Simulation summary

Calculations on a Be substitutional on C (BeC) in 4H-SiC (4H polytype, charge +1, spin 3/2, on the quasi-cubic site of C, about C3v symmetry, nucleus: Si with 3 C at 1.87 Å and 1 Be at 2.10 Å, 2.1 Å from the atom with the most spin, mean of 3 alike) with DD-PBE0 on HSE06 geometries (remark: this charge is never the stable one; the isotropic part lacks core polarization) yield an isotropic ²⁹Si hyperfine parameter A_iso of -28.6 MHz and an anisotropic ²⁹Si hyperfine constant b (A∥ = a + 2b) of -12.1 MHz.